| Formula | Symmetry | System | Method | Average C–Si bond length (3 bonds of the defect C, 64-site supercell, single k-point) [Å] |
|---|---|---|---|---|
| diamond cubic Si | Fd-3m | Pt on Si's site next to interstitial C, charge +1, Cs symmetry | RPBE at r²SCAN's lattice | 1.829 |